{"formula": "Ga4TeSe2S", "sg": "P3m1", "case": "In replacing Ga (InGa) (site 1 of 4), on 1 of 16 sublattice sites", "xc": "PBEsol+D3(BJ)", "remark": "doubtful: it includes the strain energy of another functional's geometry", "energy of substitution [eV]": 0.5}
{"formula": "L12 LaTl3", "sg": "Pm-3m", "case": "Hg substituting for Tl, 1 in 24", "xc": "optB88-vdW", "remark": "doubtful: it includes the strain energy of another functional's geometry", "energy of substitution [eV]": 0.0}
{"formula": "SiSSe", "case": "P replacing Se (PSe) in a sheet, on 1 of 12 sublattice sites", "xc": "MACE-MPA-0 (machine-learned potential)", "energy of substitution [eV]": 1.0}
{"formula": "HgCd3S4", "sg": "Amm2", "case": "Al replacing Hg (AlHg), on 1 of 4 sublattice sites", "xc": "MACE-MPA-0 (machine-learned potential)", "energy of substitution [eV]": -1.9}
{"formula": "AlGa5N6", "sg": "P3m1", "case": "Cd replacing Ga (CdGa) (site 5 of 5), on 1 of 20 sublattice sites", "xc": "LDA", "remark": "doubtful: it includes the strain energy of another functional's geometry", "energy of substitution [eV]": 4.1}
{"formula": "Sn3Si5Ge8", "sg": "Pmm2", "case": "Ga replacing Si (GaSi) (site 3 of 4), on 1 of 10 sublattice sites", "xc": "PET-OMat-S (machine-learned potential)", "energy of substitution [eV]": -0.2}
{"formula": "Ga3Mg", "sg": "P63/mmc", "case": "Pb replacing Mg (PbMg), on 1 of 6 sublattice sites", "xc": "PET-MAD-S 1.6 (machine-learned potential)", "remark": "doubtful: it relaxed to a cell whose proportions differ from the given one's by over 8%", "energy of substitution [eV]": 0.7}
{"formula": "ZnMgSe2", "sg": "P3m1", "case": "Cd replacing Zn (CdZn), on 1 of 9 sublattice sites", "xc": "MACE-MPA-0 (machine-learned potential)", "energy of substitution [eV]": 0.1}
{"formula": "SrMg2Sb2", "sg": "P-3m1", "case": "Ag substituting for Mg, 1 in 12", "xc": "r²SCAN", "energy of substitution [eV]": 1.6}
{"formula": "AlYN2", "sg": "R-3m", "case": "Hg replacing Y (HgY), on 1 of 7 sublattice sites", "xc": "PET-OMat-S+D3(BJ) (machine-learned potential)", "energy of substitution [eV]": 6.1}
{"formula": "AuPd", "sg": "R-3m", "case": "Cd replacing Au (CdAu), in-plane biaxial strain of +0.8%, (0001) orientation (pseudocubic {111}), 1-in-16 substitution", "xc": "PET-MAD-S 1.6 (machine-learned potential)", "energy of substitution [eV]": -1.1}
{"formula": "Co2NiS4", "sg": "I41/amd", "case": "Si replacing Co (SiCo), on 1 of 8 sublattice sites", "xc": "PBE", "energy of substitution [eV]": -0.2}
{"formula": "Ag2PdP2O7", "sg": "C2/c", "case": "N substituting for O (site 2 of 4), 1 in 14", "xc": "revPBE", "remark": "doubtful: it includes the strain energy of another functional's geometry", "energy of substitution [eV]": 3.6}
{"formula": "Y2C2IBr", "case": "S replacing Br (SBr) in a sheet, on 1 of 4 sublattice sites", "xc": "LDA", "energy of substitution [eV]": 0.9}
{"formula": "In2Sc5YN8", "sg": "R3m", "case": "Si replacing N (SiN) (site 7 of 8), on 1 of 24 sublattice sites", "xc": "r²SCAN", "energy of substitution [eV]": 5.8}
{"formula": "WZrC", "sg": "P3m1", "case": "Hf replacing Zr (HfZr), on 1 of 9 sublattice sites", "xc": "PET-OMat-S (machine-learned potential)", "energy of substitution [eV]": -0.2}